Calculated properties

Crystal, Symmetry, System, Method, DOS within ~0.4 eV of EF [states/eV per atom]
ZrPtGa2, "Pnma, No. 62", "neutral missing Pt atom, 32-atom cell", HSE06, 0.233